aqueous-phase hydrolysis by H2O of the Si–N bond of the SiO_xN_y model cluster Si(OSiH$_3$)$_3$-NHSiH$_3$, neat H₂O, associative path, 3 added explicit H₂O by PBE0-D3(BJ)/SMD//B3LYP-D4 (remark: this method missed its lab check; ωB97M-V's Si-N barriers are far below those from measured etch rates) -> free energy of activation ΔG$_{act}$ (25 °C, max. rise from reactants or any prior minimum) 77.5 kJ mol⁻¹, common logarithm of the transition-state theory (TST) rate per bond per second in pure water at 25 °C -0.8
bare (100) face of TiN, reaction Ru(C6H6)(chd) → Ru(chd)* + C6H6* (Ru(C6H6)(chd) = (benzene)(1,3-cyclohexadiene)ruthenium) at a full inhibitor layer of butanethiol (bound by BuSH → C4H9S* + ½ H2; 5.6 per nm²), 1.78 nm² surface unit cell, gas-phase pressure of 10 Pa by transition-state theory on r2SCAN+rVV10 (remark: not checked against measurements; from a constrained structure, not a true saddle; its electronic state is in doubt; the final products' energy is unknown; the inhibitors move aside, over an unknown barrier; the reference layer relaxed to a lower form; with estimated vibrations) -> base-10 logarithm of the per-site net rate in s⁻¹ at 150 °C, assuming no competing reactions -73.1, base-10 logarithm of the per-site net rate in s⁻¹ at 250 °C, assuming no competing reactions -59.3, base-10 logarithm of the per-site net rate in s⁻¹ at 350 °C, assuming no competing reactions -50.0
stepped H-terminated 4H-SiC(0001) surface with bilayer-high steps, reaction CH3(g) + H* → CH4(g) (abstraction by a radical) at a surface C atom at a step's edge, 2.62 nm² surface cell by transition-state theory on rev-vdW-DF2//r2SCAN+rVV10 (remark: r2SCAN+rVV10 missed its lab check on barriers) -> base-10 logarithm of the per-site rate (s⁻¹, per free site) of barrier crossing from the gas at 1 Torr and 1100 °C 3.1, base-10 logarithm of the per-site rate (s⁻¹, per free site) of barrier crossing from the gas at 1 Torr and 1350 °C 3.3, base-10 logarithm of the per-site rate (s⁻¹, per free site) of barrier crossing from the gas at 1 Torr and 1600 °C 3.5
fcc Cu Σ3 (55-7)/(-1-13) [1-10] asymmetric tilt grain boundary by r2SCAN (remark: not checked against measurements; may depend on the cell's size) -> work of separation, W$_{sep}$ 2.90 J/m2
gas-phase dissociative electron attachment e⁻ + SiMe2(NC4H8) → SiMe(NC4H8)⁻ + CH3, ligand: pyrrolidino by PBE0-D3(BJ)//ωB97X-D3(BJ) (remark: not checked against measurements) -> minimum energy thermochemically required for the reaction at 0 K 2.18 eV
2H-tungsten disulphide, Sr atom occupying a W lattice site (Sr$_{W}$) by r2SCAN+rVV10 with HSE06 band edges (remark: a further charge may be stable) -> maximum stable charge state 0.00 e
amorphous Ga-Zn oxide (Ga:Zn = 5:1), Ga atom (bonded to 4 O; 2.95 Å from the defect) at an O vacancy holding one H (charge +1; as H on metal; the missing O was bonded to 2 Ga and 1 Zn; nearest metals Ga at 1.9 Å, Ga at 2.0 Å, Ga at 3.2 Å, Ga at 3.3 Å and Zn at 3.5 Å) by HSE06 on r2SCAN geometries (remark: such values missed their lab check; a learned potential made the glass) -> NQCC C_Q for Ga-71 -10.8 MHz
the reaction Rh(acac)3* + H* → Rh(acac)2* + Hacac* on Rh(111) precovered with 7.6 H per nm², 1.57 nm² cell, Hacac: acetylacetone (enol), acac: acetylacetonate by RPBE//rev-vdW-DF2 (remark: the barrier may be too high, as the path starts above the reactants' lowest state; DFT didn't follow the whole path) -> transition-state energy relative to the separately adsorbed reactants 1.69 eV